DFT (r2SCAN) predicts that HfZr2PtS8 in C2/m has a m_h* (harmonic average over directions) of 0.690 m_0, a Hill-averaged shear modulus G_H of 27.04 GPa, an isotropic Young's modulus in the Voigt–Reuss–Hill (VRH) scheme of 67.51 GPa, a polycrystalline Poisson's ratio ν (Hill average) of 0.248 and an isotropic aggregate V_P of 4.015 km/s. hybrid DFT (HSE06) gives TiGe3N4O2 in P1 a m_h* (harmonic average over directions) of 3.320 m_0, a Hill-averaged shear modulus G_H of 54.16 GPa, an isotropic Young's modulus in the Voigt–Reuss–Hill (VRH) scheme of 135.7 GPa, a highest Γ-point phonon frequency of the simulation cell of 920.6 cm-1, an enthalpy of mixing ΔH_mix from the Cmc21 end members Ge2N2O and Ti2N2O of 24.56 meV per atom and a polycrystalline Poisson's ratio ν (Hill average) of 0.253. DFT (r2SCAN) predicts that ScGaO3 in C2/m (remark: doubtful) has a m_h* (harmonic average over directions) of 1.878 m_0. BLYP gives AgZnVS3O in P1 (remark: doubtful) a m_h* (harmonic average over directions) of 1.025 m_0. DFT (r2SCAN) gives KRhO2 in P63/mmc a m_h* (harmonic average over directions) of 6.094 m_0. DFT (r2SCAN) gives Cs2NaInBr2Cl4 in I4/mmm (remark: doubtful) a m_h* (harmonic average over directions) of 1.466 m_0. hybrid DFT (HSE06) predicts that ordered AlAs0.25P0.75 in Pmm2 (remark: doubtful) has a m_h* (harmonic average over directions) of 0.359 m_0. N12 predicts that NaCd2GaSe4 in I-42m has a m_h* (harmonic average over directions) of 0.323 m_0.